DFT results

- LaPbAlNbO6 (space group P4/nmm): GGA-PBE DOS near EF (about ±0.4 eV) 0.268 states/eV per atom, energy relative to the F-43m ordering -22.13 meV per atom
- InAgO (space group Pma2), -0.8% uniaxial strain along [010]: rev-vdW-DF2 DOS near EF (about ±0.4 eV) 0.150 states/eV per atom, total energy per atom referenced to zero strain 0.097 meV per atom, longitudinal stress in uniaxial tension (+) or compression (−) -0.164 GPa
- HfTi7Si8 (space group Cm): r²SCAN DOS near EF (about ±0.4 eV) 0.362 states/eV per atom
- orthorhombic iridium monosilicide: GGA-PBEsol DOS near EF (about ±0.4 eV) 0.378 states/eV per atom